DFT results

crystal; space group; system; functional; remark; result
GaTaCo2(110) slab; Fm-3m, cubic; top layer GaTaCo2, then GaTaCo2; r2SCAN; -; moment within spheres of topmost atoms (Co) 0.91 μB
V6ZrP4(11-20) slab; P-6m2, hexagonal; top layer P, then 2 V; r2SCAN; -; moment within spheres of topmost atoms (V) 1.65 μB
V2Se3(20-1) slab; C2/m, monoclinic; top layer Se, then Se and Se; r2SCAN+rVV10; -; moment within spheres of topmost atoms (V) 0.81 μB
Mn2CaP2(10-10) slab; P-3m1, trigonal; top layer MnP, then Ca; r2SCAN; -; moment within spheres of topmost atoms (Mn) 3.99 μB
Co2TaAl; Fm-3m; (110) surface, ending in Co2TaAl over Co2TaAl; r2SCAN; -; moment within spheres of topmost atoms (Co) 0.90 μB
GaFe4(121) slab; I4/m, tetragonal; top layer GaFe4, then GaFe4; r2SCAN; -; moment within spheres of topmost atoms (Fe) 2.90 μB
zircon-type yttrium chromate(V); -; (101)-oriented surface, top layer O, then CrO and 2 O; r2SCAN; -; moment within spheres of topmost atoms (Cr) 0.03 μB
La2CoMnO6; R-3; (10-14) surface, ending in O over O and La2CoMnO2; r2SCAN+U; -; "moment within spheres of topmost atoms (Mn) 2.67 μB; moment within spheres of topmost atoms (Co) 2.46 μB"
Ga3Co5(110) slab; Cmmm, orthorhombic; top layer a half layer of CoGa, then CoGa and 2 Co; r2SCAN; -; moment within spheres of topmost atoms (Co) 1.78 μB
Ti2Cu2Nd2Ba2O11(101) slab; P4/mmm, tetragonal; top layer a half layer of Nd, then CuO2; r2SCAN; 4f moments left out; moment within spheres of topmost atoms (Cu) 0.53 μB
C9H6CoN6O2; C2/m; (100) surface, ending in N over N; r2SCAN+rVV10; -; moment within spheres of topmost atoms (Co) 2.50 μB
Al3Fe2(103) slab; I4/mmm, tetragonal; top layer a half layer of Al, then Fe; r2SCAN; -; moment within spheres of topmost atoms (Fe) 2.65 μB
VNiO3(10-1) slab; P-1, triclinic; top layer O, then 2 O; r2SCAN+U; -; "moment within spheres of topmost atoms (V) 0.76 μB; moment within spheres of topmost atoms (Ni) 1.61 μB"
Cu2V2O7; P-1; (001) surface, ending in Cu over O; r2SCAN; -; moment within spheres of topmost atoms (Cu) 0.56 μB
Rb2Mn(SO4)2·6H2O(001) slab; P21/c, monoclinic; top layer H (out of OH2), then a half layer of H, OH (out of OH2) and 2 O; r2SCAN+U; -; moment within spheres of topmost atoms (Mn) 4.28 μB
Sc5Bi3S; P63/mcm; (0001) surface, ending in half a plane of Sc2S over Sc3Bi3; r2SCAN; -; moment within spheres of topmost atoms (Sc) 0.67 μB